At the r2SCAN+rVV10 level, 1T-HfSe2 (#164) shows a Se vacancy formation energy E_vac at the surface of 4.06 eV.
Measurements on HfS2 (P-3m1) find a density of 6 g/cm³ (hexagonal). At the r2SCAN+rVV10 level, 1T-HfS2 (P-3m1) shows a density of 6.02 g/cm^3, an E_hull (compound itself excluded from the hull) of -87 meV per atom and a cohesive energy (E_coh) of 6.10 eV atom⁻¹.
According to r²SCAN, monoclinic Bi2Sc3Te (#12) has a particle elongation (Gibbs–Wulff construction) of 1, a Wulff shape flatness of 1, an area-averaged γ of the equilibrium crystal shape (ECS) of 0.44 J/m2, a formation energy of a 5-nanometer particle of -0.893 eV atom⁻¹ and a sphericity of the equilibrium crystal shape of 0.81.
At the HSE level, orthorhombic GeSr2 shows a computed bandgap energy of 0.8 eV.